DFT results

monoclinic ZrO2 in P21/c, F on O's site next to Ge on Zr's site, charge -1, on the O site with 3 Zr at 2.05 to 2.16 Å, atom: F with 2 Zr at 2.08 to 2.21 Å, 1 Ge at 2.38 Å and 1 O at 2.47 Å, part of the defect by r2SCAN ΔSCF (remark: such values missed their lab check, which had only other elements) => core-level F 1s binding-energy shift (relative to F on O's site at charge +1) -1.22 eV, initial-state part of the F 1s shift (relative to F on O's site at charge +1) -0.99 eV, final-state (screening) part of the F 1s shift (relative to F on O's site at charge +1) -0.23 eV
thermal ALD of Al3Sc on Al/Sc-terminated Al3Sc(111) from ScCp3, then AlH(CH3)2, doses: 10 Pa for 2 s then 100 Pa for 10 s, with 5 s purges by a mean-field microkinetic model on RPBE//rev-vdW-DF2 (worse than guessing on published processes) (remark: this model missed its lab check; the precursor already loosens a ligand as it lands; the model has no sink for the precursor's carbon, so any that stays limits growth; no growth of Al3Sc; that may be false, as this functional puts deposition too far uphill) => net Al growth per cycle (100 °C) 0.00 atoms/nm², net Sc growth per cycle (100 °C) 0.00 atoms/nm²
near-interface oxygen vacancy in a-HfO$_{2}$/a-InGaZn$_{4}$O$_{7}$, 6.6 Å into the amorphous InGaZn4O7 from interface 2, total charge 0, reaction: the O vacancy + H2 → 2 H on its cations by r2SCAN+rVV10 (remark: one path at one site in one model; not checked against measurements) => energy of the initial state relative to the neutral site alone and H2 in the gas 0.71 eV, energy of the transition state relative to the neutral site alone and H2 in the gas 1.52 eV, energy of the final state relative to the neutral site alone and H2 in the gas 0.25 eV
bixbyite indium sesquioxide, nitrogen interstitial defect (N$_{i}$), charge 0, spin 1/2, about C1 symmetry, nucleus: In with 6 O at 2.12 to 2.34 Å and 1 N at 2.13 Å, 2.13 Å from the atom with the most spin by PBEsol on HSE06 geometries => quadrupole coupling eQVzz/h of ¹¹⁵In -212 MHz, net spin on the atom (in its Voronoi cell) -0.002 electrons
SiF2CH3 adsorbed on Ni/Si-terminated NiSi(111) by rev-vdW-DF2 => net Bader charge on the adsorbate -0.04 e, work function change on adsorption (one adsorbate per 1.16 nm²) 0.12 eV, highest harmonic wavenumber of the adsorbate 3022 cm-1
bare Ru(0001), reaction TiCl3* → TiCl2* + Cl* (further dissociation; following TiCl4 → TiCl3* + Cl*; the grafted Ti is bonded to three Ru of the surface), 1.01 nm² cell by r2SCAN+rVV10 (remark: not checked against measurements; a higher saddle may lie on the way; the saddle covers only a later part of the step) => activation barrier (from the start of the path) 0.16 eV, reverse barrier 0.25 eV, overall barrier (largest rise from any state to a later one) 0.16 eV
zinc-blende ZnSe, antimony-on-zinc substitution (Sb$_{Zn}$) by DD-RSH-CAM => distance from the Sb atom to its nearest neighbour, Se (charge 0) 2.67 Å, displacement of the Sb atom from the lattice site (charge 0) 0.94 Å, distance from the Sb atom to its nearest neighbour, Se (charge -1) 2.71 Å, displacement of the Sb atom from the lattice site (charge -1) 1.05 Å
gas-phase electron-impact dissociative ionization LaCl$_{3}$(OH$_{2}$) + e⁻ → Cl⁺ + LaCl$_{2}$(OH$_{2}$) + 2e⁻ by r2SCAN-D4//ωB97X-D3(BJ) (remark: not checked against measurements) => thermochemical threshold energy at 0 K 18.48 eV
H-covered 2×1 Si$_{0.25}$Ge$_{0.75}$(001) surface, reaction H* + H* → H2(g) (recombinative desorption) at the two atoms of one dimer (Si-H and Si-H), 2.51 nm² cell by rev-vdW-DF2//r2SCAN+rVV10 (remark: not checked against measurements; one random arrangement of the alloy) => reaction energy (to the separated products) 1.84 eV, reaction energy (to the adsorbed products, before desorption) 1.79 eV, desorption energy of the gaseous product 0.05 eV
gas-phase reaction InH3(AsH3) → InH3 + AsH3 by PBE0-D3(BJ) => In-As distance to the leaving ligand in the reactant 2.897 Å, total Wiberg-Mayer bond order to the leaving ligand 0.46, relaxed force constant of the bond that breaks 31 N/m, Bader charge on the leaving ligand in the reactant 0.11 e, electronic dissociation energy to unrelaxed fragments 49 kJ/mol
w-GaN with a 180° domain wall on (10$\bar{1}$0), the zigzag inversion boundary IDB*, at +5% biaxial strain across the polar axis by r2SCAN+rVV10 (remark: not checked against measurements) => wall energy 251.7 mJ/m², barrier for the whole wall to move one step 389.4 mJ/m², field that removes the barrier for the whole wall to move at 0 K 21 MV/cm, change in polarization across the wall 234.5 μC/cm²
wurtzite AlN with Zn on 25% of the cation sites and Si on 25% of the cation sites, stress-free, one quasi-random Al24Zn12Si12N48 cell by r2SCAN => static permittivity perpendicular to c (at fixed strain) 8.96, static permittivity along c (at fixed strain) 9.92
gas-phase dissociative ionization e⁻ + TiCpMe → TiCp + CH3⁺ + 2 e⁻ by ωB97M-V//ωB97X-D3(BJ) (remark: not checked against measurements; a ground state's spin is unsure) => thermochemical threshold energy at 0 K 12.79 eV
substitutional N at a top-layer Si site of the Si-terminated ZrSi$_{2}$(021) surface, axes c < a < b, N relaxes off the site by RPBE on rescaled rev-vdW-DF2 geometries (remark: the same calculation in rev-vdW-DF2 missed its lab check on pure metals) => substitution energy (N taken from gaseous NH3 minus 3/2 H2, Si returned to solid Si) 0.58 eV, segregation energy (from the like site 5.6 Å deep, negative if this site is favored) -2.14 eV
underdense amorphous InGaZnO$_{4}$ of density 5.53 g/cm³, O atom (bonded to 2 In and 1 Ga at 1.83 to 2.16 Å), defect-free, quenched sample 3 by LAK on r2SCAN geometries (remark: such values missed their lab check; a learned potential made the glass) => quadrupole coupling C_Q of ¹⁷O 5.27 MHz
gas-phase dissociation WF5(NHMe) → WF5 + NHMe by ωB97M-V//ωB97X-D3(BJ) (remark: not checked against measurements) => bond dissociation energy at 0 K 3.13 eV
S + Fe system (two neutral atoms in free space), lowest electronic state found, relative to the separate atoms by scalar-relativistic Hartree-Fock (remark: not checked against measurements) => interaction energy (0.2 Å apart) 7962.2 eV, interaction energy (0.25 Å apart) 5045.3 eV, interaction energy (0.3 Å apart) 3296.9 eV, interaction energy (0.35 Å apart) 2243.6 eV, interaction energy (0.4 Å apart) 1568.1 eV, interaction energy (0.45 Å apart) 1125.1 eV
amorphous In-Ga-Zn-O (In:Ga:Zn = 2:1:1), hydroxyl's O at an O vacancy holding two H (charge +2) by r2SCAN (remark: such values missed their lab check; a learned potential made the glass; some sites include a lasting rearrangement of the glass) => size of the quadrupole coupling C_Q of ¹⁷O (mean over 7 sites) 5.80 MHz, size of the quadrupole coupling C_Q of ¹⁷O (lowest of 7 sites) 4.65 MHz, size of the quadrupole coupling C_Q of ¹⁷O (highest of 7 sites) 6.68 MHz, scatter (1σ) of the size of the quadrupole coupling C_Q of ¹⁷O (over 7 sites) 0.79 MHz
amorphous Al$_{2}$O$_{3}$ with 7.2 OH/nm², reaction O-H* + WCl5 → O-WCl4* + HCl at a full inhibitor layer of aniline (bound by aniline + OH* → C6H6N* + H2O; 4.5 per nm²), less one molecule per cell,, 1.11 nm² cell by r2SCAN+rVV10 (remark: not checked against measurements; a surface atom is drawn up, over an unknown barrier; one patch of a glass that a learned potential made; the slab has a lower form) => reaction energy (from the separated reactants to the adsorbed products) 0.28 eV, reaction energy (from the separated reactants to the separated products) 0.65 eV
C$_{2}$H$_{2}$(ads) → CHC(ads) + H(ads) on TiN(100) with mixed N/Ti termination by r2SCAN+rVV10//rev-vdW-DF2 (remark: not checked against measurements) => reaction energy (each species adsorbed separately) 0.32 eV
amorphous ternary oxide containing indium and zinc in a mole ratio of 1 to 5, O atom (bonded to 1 In and 3 Zn; 3.93 Å from the defect) at an O vacancy (charge +2; the missing O was bonded to 4 Zn; nearest metals Zn at 2.1 Å, Zn at 2.5 Å, Zn at 2.6 Å, Zn at 2.7 Å and Zn at 3.7 Å) by r2SCAN (remark: not checked against measurements; a learned potential made the glass; includes a lasting rearrangement of the glass; without the cell's charged background, about 0.2 eV higher per unit of positive charge; with the core hole its sign may differ) => initial-state O 1s binding-energy shift (relative to its element's mean in the defect-free film) -0.24 eV, initial-state O 1s binding-energy shift (relative to the same atom without the defect) 0.32 eV
bare amorphous HfO2, reaction Hf* + 2 BCl3(g) → [2 B in Hf's place, with 2 Cl adsorbed]* + HfCl4(g) at a top Hf atom (originally bonded to 5 O), 1.19 nm² cell by HSE06-D3(BJ)//r2SCAN+rVV10 (remark: not checked against measurements; one patch of a glass that a learned potential made) => reaction energy of the conversion -4.48 eV
an adlayer of CN on Al-terminated RuAl(100), 1.07 nm² cell by RPBE//rev-vdW-DF2 (remark: not checked against measurements; the surface itself rearranges; may be far too high, as forms that rebuild the surface were set aside) => mean formation energy per adsorbate (10.2 per nm², against CH4(g), NH3(g) and H2(g)) 2.99 eV
amorphous SiO$_{2}$ with 4.1 OH groups/nm², C atom (bonded to 3 H and O; one of 4 alike) of intact adsorbed Hf(OMe)4, coverage 0.69 per nm² by PBEsol ΔSCF on r2SCAN+rVV10 geometries (remark: not checked against measurements; one small patch, and a learned potential made the glass; the surface is metastable, as it has a lower form) => core-level C 1s binding-energy shift (relative to C bonded to 3 H and O in gaseous Hf(OMe)4) -0.34 eV